First-principles data

Formula, Space group, Method, Remark, "E_mix (ref. FrRuF6 and FrRuCl6, both R-3) [meV atom⁻¹]"
FrRuCl4F2, P-1, DFT-r2SCAN, not the ground state; doubtful: the cell and its end members may not have kept one structure, 15.96